Computed values

With transition-state theory on HSE06-D3(BJ)//r2SCAN+rVV10, we obtain for the reaction [C2H2O2]H* + RuO4 → [C2H2O2]ORuO2(OH)* at a full inhibitor layer of acetic acid (bound by AcOH + OH* → C2H3O2* + H2O; 3.4 per nm²) on amorphous SiO2 with 4.1 OH per nm² (1.45 nm² cell, gas at 10 Pa) (remark: not checked against measurements; one patch of a glass that a learned potential made; the slab has a lower form; with estimated vibrations) a Arrhenius activation energy of the reaction from the adsorbed state (250 °C) of 1.38 eV, a log10 of the rate constant of the reaction from the adsorbed state in s⁻¹ (250 °C) of -2.0, a log10 of the reverse rate constant in s⁻¹ (250 °C) of -13.4 and a log10 of the reaction probability per collision (250 °C) of -12.9.

Calculations on gaseous Mo(C2H4)(CO)⁺ (sextet, cation of: carbonyl(ethylene)molybdenum) with ωB97X-D3(BJ) (remark: a ground state's spin is unsure) yield a shortest Mo-C distance (center to ligand) of 2.219 Å, a longest Mo-C distance (center to ligand) of 2.506 Å and a C-Mo-C2H4 angle of 180 degrees.

Calculations on tetragonal (P42/nmc) HfO2 with Si on 6.25% of the cation sites, with the dopants filling adjacent cation planes in turn, normal to the polar phase's c axis (stress-free, Hf30Si2O64 cell) with HSE06 (remark: not checked against measurements; the tetragonal cell is distorted, and is tetragonal only on average) yield a calculated band gap (counting any defect levels) of 6.13 eV.

With rev-vdW-DF2, we obtain for Si(ads) on the Rh (111) facet (1.8 × 10¹⁴ Si atoms/cm², lowest-energy position) a vibrational frequency of Si in the fixed host (lowest of three modes) of 205 cm⁻¹, a vibrational frequency of Si in the fixed host (middle of three modes) of 209 cm⁻¹ and a vibrational frequency of Si in the fixed host (highest of three modes) of 333 cm⁻¹.

Calculations on the decomposition of surface-bound CCHCHC(O)CHC to surface-bound CCHC(O)CHCC and hydrogen adatom on Mo(110) with r2SCAN+rVV10//rev-vdW-DF2 (remark: the same calculation in rev-vdW-DF2 missed its lab check) yield an activation barrier from the adsorbed reactant of 0.88 eV.

Calculations on the reaction Si2Cl6 → Si(SiCl3)Cl2* + Cl* at a full inhibitor layer of (dimethylamino)trimethylsilane (bound by SiMe3(NMe2) → SiC5H14N* + ½ H2; 2.0 per nm²) on bare W(110) (1.48 nm² cell) with optB88-vdW//r2SCAN+rVV10 (remark: not checked against measurements; from a constrained structure, not a true saddle; the inhibitors move aside, over an unknown barrier; the top may be a constrained point on the way into the layer) yield a transition-state energy (relative to the separated reactants) of 0.33 eV and a shift of the transition-state energy by the inhibitor (inhibited less uninhibited surface, each at its best site) of 0.90 eV.

Calculations on Ni₂SrGe in P6₃/mmc (DFT-r2SCAN optimised crystal structure) with r2SCAN + Boltzmann transport with a constant relaxation time (remark: this method missed its lab check on Hall coefficients for a constant mean free path; so anisotropic that a polycrystal's value can lie far from the mean) yield an ordinary weak-field Hall coefficient at 295 K (negative if electron-like) (field along a) of -0.609 ×10⁻¹⁰ m³/C, an ordinary weak-field Hall coefficient at 295 K (negative if electron-like) (field along c) of 0.947 ×10⁻¹⁰ m³/C and an ordinary weak-field Hall coefficient at 295 K (negative if electron-like) (averaged over directions) of -0.090 ×10⁻¹⁰ m³/C.

Calculations on the reaction Si-O + HCl → Si-Cl + H-O of one molecule with one Si-O bond in organosilicate glass (SiCOH) with CH3/Si = 2/3 (Si₂₇C₁₈O₄₅H₅₄ model) (at one 1.65 Å bond picked for a low transition state, with the attacked Si bonded to 3 O and 1 C, and the leaving O to 2 Si at an angle of 127° to the bond, before the molecule comes) with r2SCAN+rVV10 (remark: the glass is a bond-switching model) yield a Bader charge of the attacked Si of 3.14 e and a Bader charge of the leaving O of -1.65 e.

With LC-ωPBE-D3(BJ)/SMD//B3LYP-D4 with no outer waters, we obtain for the reaction of [Ru(NH₂OH)(H₂O)₅]²⁺ with NH₂OH in water to give [Ru(NH₂OH)₂(H₂O)₄]²⁺ and H₂O (ligand, in any protonation state: hydroxylamine) (remark: the same calculation in ωB97M-V/SMD missed its lab check; the method's mean absolute error on like measurements is 8.8 log units) a log10 of the binding constant at 25 °C of 9.0.

Calculations on the reaction SiH3OCH(CH3)2* → SiH2OCH(CH3)2* + H* on Si-terminated C49-TiSi2(021) (axes a < c < b) with rev-vdW-DF2 (remark: this method missed its lab check; the barrier may be too low, as DFT didn't follow the whole path) yield an activation barrier from the adsorbed reactant of 0.16 eV and an energy of the transition state relative to the gas-phase reactant of -0.43 eV.

Calculations on an O atom (bonded to Ru; one of 2 alike) of intact adsorbed RuO4 on Si(111), with one H on each top Si atom (coverage 0.87 per nm²) with r2SCAN ΔSCF on r2SCAN+rVV10 geometries (remark: not checked against measurements; at best metastable, as a reacted form is lower; a bond of the surface opens; less sure, as electrons probably drifted into a level that the hole pulls down) yield a core-level O 1s binding-energy shift (relative to O bonded to Ru in gaseous RuO4) of -4.47 eV and a final-state (screening) part of the O 1s shift (relative to O bonded to Ru in gaseous RuO4) of -3.42 eV.

With ωB97X-D3(BJ), we obtain for gaseous SnH3(SMe)⁻ (doublet, anion of: trihydrido(methanethiolato)tin) a highest Hirshfeld spin population on one lone H on the central Sn of 0.17 and a Hirshfeld spin population on the methanethiolato ligand of 0.31.